Simulation summary

Formula; Case; Theory; Remark; Initial-state In 1s binding energy relative to the average for indium in the defect-free film [eV]; Initial-state In 1s core-level shift (CLS) from the same atom's binding energy in the pristine structure [eV]
InGaZnO₄ in a low-density amorphous state at 4.75 g/cm³; "In atom (bonded to 5 O; 2.58 Å from the defect) at interstitial H (charge -1; as a hydroxyl; nearest metals Zn at 2.4 Å, In at 2.6 Å, In at 2.6 Å, In at 2.9 Å and Zn at 3.2 Å)"; DFT (r2SCAN); "not checked against measurements; a learned potential made the glass; it may ionize in a larger cell; metals trap two of the electrons, and in HSE06 such forms are almost never as stable as charge +1; without the cell's charged background, about 0.2 eV higher per unit of positive charge; with the core hole its sign may differ"; 0.35; 0.09